| Crystal | Space group | System | Functional | Remark | Result |
|---|---|---|---|---|---|
| UNi4Al | F-43m | +3% biaxial strain in the (001) plane | MACE-MPA-0 (machine-learned potential) | - | energy relative to the unstrained structure 12.09 meV atom⁻¹; avg. in-plane stress (+ = tension) 4.461 GPa |
| Pb7SnS6Se2 | P2/m, #10 | +1.5% (100) biaxial strain | r²SCAN | - | energy relative to the unstrained structure 3.821 meV atom⁻¹; avg. in-plane stress (+ = tension) 1.530 GPa |
| Y5O7 | C2/m, #12 | under uniaxial strain of +3% in the [010] direction | PET-OMat-S (machine-learned potential) | - | energy relative to the unstrained structure 6.902 meV atom⁻¹; uniaxial tensile stress (negative in compression) 5.225 GPa |
| Nb4MoSi3C8 | P3m1, #156 | +1.6% (0001) biaxial strain | r²SCAN | - | energy relative to the unstrained structure 7.104 meV atom⁻¹; avg. in-plane stress (+ = tension) 5.711 GPa |
| Cd2Pb3Sn3S8 | Pmm2, #25 | under uniaxial strain of +0.5% in the [100] direction | SOGGA | - | energy relative to the unstrained structure 0.100 meV atom⁻¹; uniaxial tensile stress (negative in compression) 0.313 GPa |
| ZrMoWO8 | Cm, #8 | +1.5% axial strain along [010] at fixed cross-section | GGA-PBEsol | - | energy relative to the unstrained structure 0.979 meV atom⁻¹; uniaxial tensile stress (negative in compression) 1.665 GPa |
| AgGaP2Se6 | P-31c, #163 | +1% (0001) biaxial strain | rev-vdW-DF2 | - | energy relative to the unstrained structure 1.557 meV atom⁻¹; avg. in-plane stress (+ = tension) 1.111 GPa |
| Ti2BiSb3 | Fmm2, #42 | +1% (001) biaxial strain | PET-OMAD-S (machine-learned potential) | - | energy relative to the unstrained structure 2.350 meV atom⁻¹; avg. in-plane stress (+ = tension) 1.700 GPa |
| TiCo5 | Cm | -0.75% biaxial strain in the (010) plane | EAM (force field) | - | energy relative to the unstrained structure 0.628 meV atom⁻¹; avg. in-plane stress (+ = tension) -1.047 GPa |
| V5RhIn2 | P-4m2 | +1.5% shear strain between [100] and [001] | PET-OMat-S (machine-learned potential) | - | energy relative to the unstrained structure 0.330 meV atom⁻¹; shear stress τ 0.466 GPa |
| SiH3F | P21/c, #14 | shear strain of +2.25% between the [001] and [010] directions | rVV10 | - | energy relative to the unstrained structure 0.040 meV atom⁻¹; shear stress τ 0.043 GPa |
| MgGeP2 | I-42d | +1% biaxial strain in the (001) plane | PET-OMat-S (machine-learned potential) | - | energy relative to the unstrained structure 1.176 meV atom⁻¹; avg. in-plane stress (+ = tension) 0.808 GPa |
| IrAgCu2Al4 | P3m1, #156 | under uniaxial strain of -0.8% in the [0001] direction | MACE-MPA-0 (machine-learned potential) | - | energy relative to the unstrained structure 0.579 meV atom⁻¹; uniaxial tensile stress (negative in compression) -1.545 GPa |
| Ag2CdSiSe2Te2 | Fmm2, #42 | +2% (001) biaxial strain | GGA-PBEsol | - | energy relative to the unstrained structure 2.937 meV atom⁻¹; avg. in-plane stress (+ = tension) 0.857 GPa |
| scheelite-type YVO4 | I41/a | +2.4% biaxial strain in the (100) plane, other dimensions held | GGA-PBEsol | doubtful: two programs disagree under PBEsol | energy relative to the unstrained structure 12.59 meV atom⁻¹ |
| SrPbGe2O6 | Fm-3m, #225 | under uniaxial strain of +1.5% in the [111] direction | GGA-PBEsol | - | energy relative to the unstrained structure 2.517 meV atom⁻¹; uniaxial tensile stress (negative in compression) 4.979 GPa |
| MnFe3 | R-3m, #166 | under uniaxial strain of +2.4% in the [0001] direction | MEAM (force field) | - | energy relative to the unstrained structure 5.611 meV atom⁻¹; uniaxial tensile stress (negative in compression) 6.154 GPa |
| Hf8NiPd | P4/mmm, #123 | under uniaxial strain of -2% in the [110] direction | MACE-MPA-0 (machine-learned potential) | - | energy relative to the unstrained structure 1.934 meV atom⁻¹; uniaxial tensile stress (negative in compression) -1.490 GPa |
| ZnGa2SnO6 | R3, #146 | +3% axial strain along [11-20] at fixed cross-section | r²SCAN | - | energy relative to the unstrained structure 9.697 meV atom⁻¹; uniaxial tensile stress (negative in compression) 9.792 GPa |
| Ti8Si2C3N | Cm | +3% shear strain between [001] and [010] | PET-OMat-S (machine-learned potential) | - | energy relative to the unstrained structure 4.837 meV atom⁻¹; shear stress τ 4.079 GPa |
| γ-TeO2 | - | under uniaxial strain of +1% in the [001] direction | PET-MAD-S 1.6 (machine-learned potential) | - | energy relative to the unstrained structure 0.182 meV atom⁻¹; uniaxial tensile stress (negative in compression) 0.371 GPa |
| tetragonal TiIr | - | under uniaxial strain of -2.4% in the [001] direction | r²SCAN | doubtful | energy relative to the unstrained structure 6.463 meV atom⁻¹ |
| CH3F2NOS | P-1, #2 | -2% (100) biaxial strain | MACE-MPA-0+D3(BJ) (machine-learned potential) | doubtful: it relaxed to a cell whose proportions differ from the given one's by over 8% | energy relative to the unstrained structure 0.768 meV atom⁻¹; avg. in-plane stress (+ = tension) -0.525 GPa |
| CdHg3Zn4Se8 | P3m1, #156 | -1.6% (10-10) biaxial strain | Hartree-Fock | - | energy relative to the unstrained structure 4.251 meV atom⁻¹; avg. in-plane stress (+ = tension) -1.518 GPa |
| ordered Hf0.25Zr0.75O2 | I-42m, #121 | -0.75% (100) biaxial strain | PET-OMat-S (machine-learned potential) | - | energy relative to the unstrained structure 1.512 meV atom⁻¹; avg. in-plane stress (+ = tension) -2.873 GPa |
| Zn5HgSe3Te3 | P3m1, #156 | shear strain of +2.25% between the [11-20] and [1-100] directions | r²SCAN | - | energy relative to the unstrained structure 0.861 meV atom⁻¹; shear stress τ 0.497 GPa |
| TaS2 | - | sheet, +1.2% uniaxial strain in its plane, at right angles to a shortest lattice vector | MACE-MPA-0 (machine-learned potential) | - | energy relative to the unstrained structure 1.118 meV atom⁻¹; in-plane uniaxial stress (+ tensile, − compressive) 0.932 N/m |
| YNiCuZn | R3m, #160 | under uniaxial strain of -1% in the [11-20] direction | CHGNet 0.3.0 (machine-learned potential) | - | energy relative to the unstrained structure 0.311 meV atom⁻¹; uniaxial tensile stress (negative in compression) -0.567 GPa |
| Al2Zr2TeSe | P4mm, #99 | +2% biaxial strain in (110), no Poisson relaxation | PET-OMat-S (machine-learned potential) | - | energy relative to the unstrained structure 8.370 meV atom⁻¹; avg. in-plane stress (+ = tension) 2.900 GPa |
| TiSe | Pnma | -2.4% biaxial strain in the (001) plane | SevenNet-0 (machine-learned potential) | - | energy relative to the unstrained structure 8.125 meV atom⁻¹; avg. in-plane stress (+ = tension) -3.021 GPa |
| YRu3Si2 | P6/mmm, #191 | +2% (10-10) biaxial strain | PET-MAD-S 1.6 (machine-learned potential) | - | energy relative to the unstrained structure 13.02 meV atom⁻¹; avg. in-plane stress (+ = tension) 6.657 GPa |
| C14H14N4O4 | P-1, #2 | -1.5% (001) biaxial strain | r²SCAN+rVV10 | - | energy relative to the unstrained structure 0.237 meV atom⁻¹; avg. in-plane stress (+ = tension) -0.333 GPa |